We ran r2SCAN+rVV10 on Ge2Sb4Se3Te5 (R3m) and found that its formation energy from the elements is -0.1 eV atom⁻¹. When a (001)-oriented Ir6CoGa5 surface (Immm, No. 71) (19.1 Å thin film) is calculated with MACE-MPA-0 (machine-learned potential), the surface energy σ is 1.3 J/m². We ran DFT-LDA on the (100) surface of MgSnN2 (Pna21) (11.8 Å film) and found that its IP is 4.8 eV. We ran hybrid DFT (HSE06) on Cd4O2SeS (I-4) and found that its calculated band gap Eg is 1.1 eV.